Calculated properties

With PBEsol+DMFT, we obtain for AlNb6Pt (Pm-3) a calculated bandgap of 0.0 eV.
With r²SCAN, we obtain for a (100) slab of Ni2ScYZn (Imm2) (10.3 Å film) a D(E) averaged from about 0.2 eV below to about 0.2 eV above EF of 0.636 states/eV per atom.
Calculations on the (11-20) surface of Ta2W (P-3m1) (9.1 Å film) with HISS (remark: doubtful: it includes the strain energy of another functional's geometry) yield a specific surface energy of 3.2 J m-2.
Calculations on SiTaV4 (Cmmm) with PBEsol yield a calculated bandgap of 0.0 eV.
Calculations on the (11-20) surface of MnRh3Ga2 (P-3m1) (6.3 Å film) with PBEsol yield an average distance from each atom to its closest neighbor of 2.526 Å, a separation of the film's two opposite outermost atomic planes of 4.376 Å and a smallest interatomic separation of 2.486 Å.
Calculations on a (100) slab of Rh2ScSi2 (I4/mmm) (3.9 Å film) with r²SCAN yield a work function φ of 4.6 eV.
Calculations on Co8V (I4/mmm) with PBEsol (remark: doubtful) yield a calculated bandgap of 0.0 eV.
Calculations on a Cl substitutional on S (site 5 of 5) in HgPb2S5Sn2 (Cm) (1 in 15) with optPBE-vdW (remark: doubtful: it includes the strain energy of another functional's geometry) yield a substitutional energy of -0.4 eV.
Calculations on Zn3RuOs2F18 (P3) with SevenNet-0 (machine-learned potential) yield a bulk elastic modulus of 19 GPa.
With r²SCAN, we obtain for Cr4V5Zn (P4/mmm) a D(E) averaged from about 0.2 eV below to about 0.2 eV above EF of 0.838 states/eV per atom.
With DD-RSH-CAM, we obtain for an Au substitutional on Te (6-fold site) in O9Te4 (R-3) (1 in 8) a calculated largest eigenvalue gap in the neighborhood of the Fermi level of 2.343 eV, a calculated occupied-unoccupied gap of 0.000 eV, a total magnetization of the cell of 1 Bohr magnetons and a maximum atom-resolved spin moment of 0.091 Bohr magnetons.
Calculations on Sn3GeSi2 (Cm) with PET-OMat-S (machine-learned potential) yield a Debye temperature from elastic constants of 274.4 K.